Computed values

[SevenNet-l3i5 (machine-learned potential)] GaSb (I-4m2), (100) surface, 13.6 Å film: surface energy γ = 0.28 J/m2
[DFT-r2SCAN] tavorite VPO4F, Ti substituting for vanadium, on 1 of 4 sublattice sites: total magnetic moment per cell = 3.001 μB, maximum local spin moment = 1.008 μB
[mTASK] MnHgC4N4S4 (I-4): maximum local spin moment = 4.556 μB
[TM] Hg10SSeTe8 (P1), Bi substituting for Te (site 7 of 8), 1 in 16 (remark: doubtful: it includes the strain energy of another functional's geometry): energy of substitution = 1.12 eV
[DFT-r2SCAN] Ni4Pt2Pd3Co4 (Cm, no. 8): electronic density of states near the Fermi level (within about 0.4 eV) = 0.884 states/eV per atom, spin polarisation near the Fermi level = -68.41 %, maximum local spin moment = 2.100 μB
[DFT-PBEsol] Cu2ZnGeTe4 (I-4), Cr substituting for Cu (site 2 of 2), 1 in 8 (remark: doubtful: the moment doesn't fit the electron count, so bands are partly filled on this k-mesh): total magnetic moment per cell = 4.374 μB, maximum local spin moment = 3.652 μB
[DFT-r2SCAN] Au3In, (001) film, about 10 Å thick, with Al for the outermost In (remark: doubtful): electron work function = 5.11 eV
[DFT-HSE06] Ti5CuSb2 (C2/c), Zn substituting for Cu, 1 in 4: electronic density of states near the Fermi level (within about 0.4 eV) = 0.629 states/eV per atom